A (10-10) film of Zr8NO2 (about 12 Å thick (on the ordered crystal's own axes), with Se for the outermost O) was studied in PBEsol, where its calculated band gap equals 0.00 eV.